Simulation summary

crystal & space group & system & functional & result \\
\hline
LaO3Y & No. 156 & - & MACE-MPA-0 (machine-learned potential) & ΔHf -3.60 eV per atom \\
LaYCF & R3m & 1 + 1 superlattice & DFT-r2SCAN & N(E) within ~0.4 eV of EF 0.318 states/eV per atom \\
MoS2 & - & sheet, bilayer, parallel stacking, S over S & MS2 & valence band maximum below the vacuum level 5.88 eV \\
MoTe2 & - & sheet, bilayer, 180° twist, Te on top of Te & optB86b-vdW & valence band maximum below the vacuum level 5.06 eV \\
CoCu2Ni & No. 10 & superlattice with 1/1 periodicity & DFT-PBE & ΔHf 0.05 eV per atom \\
Al3PSbAs & Pmm2 & 1 + 1 superlattice & MACE-MPA-0 (machine-learned potential) & ΔHf -0.39 eV per atom \\
DyLuIr6B4 & P6/mmm & 1 + 1 superlattice & PET-OMat-S (machine-learned potential) & polycrystalline shear modulus in the Voigt-Reuss-Hill approximation 117.4 GPa; VRH-averaged elastic modulus E 304.8 GPa; C11 434.7 GPa; C12 124.9 GPa; C13 207.3 GPa; C33 314.8 GPa \\
BGaLi4Sb2 & No. 166 & superlattice with 1/1 periodicity & DFT-PBE & ρ_calc 4.223 g/cc; average nearest-neighbor distance 2.698 Å; unit cell dimension a 4.617 Å; lattice constant c 22.48 Å; mean nearest-neighbour (NN) distance of gallium for a coordination number of 8 2.904 Å; mean nearest-neighbour (NN) distance of boron for a coordination number of 8 2.745 Å \\